DFT results

[HSE06 hybrid DFT] SiO2 glass, Si-site Ir (remark: this method missed its lab check; a learned potential made the glass; HSE06 spreads holes too much in silica; often inside a band): standard deviation over sites of the vertical level above valence band (charge -1 to -2) = 0.51 eV
[HSE06 hybrid DFT] LaAlO3 glass, Al-site Co (remark: this method missed its lab check; a learned potential made the glass; only 3 of 6 sites gave a value; often inside a band): standard deviation over sites of the vertical level above valence band (charge 0 to +1) = 0.06 eV
[HSE06 hybrid DFT] InGaZnO4 glass, In-site Pd (remark: this method missed its lab check; a learned potential made the glass): standard deviation over sites of the vertical level above valence band (charge +1 to 0) = 0.44 eV, standard deviation over sites of the vertical level above valence band (charge -1 to 0) = 0.24 eV, standard deviation over sites of the vertical level above valence band (charge -2 to -1) = 0.65 eV, standard deviation over sites of the vertical level above valence band (charge -3 to -2) = 0.26 eV
[HSE06 hybrid DFT] La2Si2O7 glass, La-site Zn (remark: this method missed its lab check; a learned potential made the glass; only 2 of 6 sites gave a value): standard deviation over sites of the vertical level above valence band (charge 0 to -1) = 0.03 eV, standard deviation over sites of the vertical level above valence band (charge -1 to 0) = 0.07 eV
[HSE06 hybrid DFT] ZrO2 glass, Zr-site Cd (remark: this method missed its lab check; a learned potential made the glass): standard deviation over sites of the vertical level above valence band (charge -1 to -2) = 0.19 eV, standard deviation over sites of the vertical level above valence band (charge -2 to -1) = 0.09 eV
[HSE06 hybrid DFT] Ta2O5 glass, Ta-site Cd (remark: this method missed its lab check; a learned potential made the glass): standard deviation over sites of the vertical level above valence band (charge -2 to -3) = 0.23 eV
[HSE06 hybrid DFT] HfSiO4 glass, Si-site Cd (remark: this method missed its lab check; a learned potential made the glass): standard deviation over sites of the vertical level above valence band (charge -1 to -2) = 0.56 eV, standard deviation over sites of the vertical level above valence band (charge -2 to -1) = 0.38 eV
[HSE06 hybrid DFT] Zr2Al2O7 glass, B in an interstitial position (remark: this method missed its lab check; a learned potential made the glass): standard deviation over sites of the vertical level above valence band (charge +1 to +2) = 0.38 eV
[HSE06 hybrid DFT] amorphous Ga2O3, Pt on Ga's site (remark: this method missed its lab check; a learned potential made the glass; often inside a band): standard deviation over sites of the vertical level above valence band (charge 0 to -1) = 0.35 eV, standard deviation over sites of the vertical level above valence band (charge -2 to -3) = 0.70 eV
[HSE06 hybrid DFT] amorphous La2O3, Cd on La's site (remark: this method missed its lab check; a learned potential made the glass): standard deviation over sites of the vertical level above valence band (charge 0 to -1) = 0.37 eV
[HSE06 hybrid DFT] SrTiO3 glass, Ti-site Zr (remark: this method missed its lab check; a learned potential made the glass; only 3 of 6 sites gave a value): standard deviation over sites of the vertical level above valence band (charge +1 to 0) = 0.16 eV
[HSE06 hybrid DFT] SiN1.333 glass, Si-site Ce (remark: this method missed its lab check in oxides; a learned potential made the glass; only 2 of 6 sites gave a value): standard deviation over sites of the vertical level above valence band (charge +1 to 0) = 0.31 eV